DFT results

- KP(1 0 0) (No. 19), thickness t = 9.0 Å: r2SCAN ionization potential (IP) 2.54 eV
- HgZnSSe (P2221), (110) surface, 4.1 Å film: r2SCAN ionization potential (IP) 5.97 eV
- La<sub>2</sub>GeI<sub>2</sub> (No. 164), two-dimensional structure, 3-layer: HISS ionization potential (IP) 5.34 eV
- InSiO<sub>3</sub>(11-20) (No. 162), thickness t = 4.8 Å: r2SCAN+D4 ionization potential (IP) 7.45 eV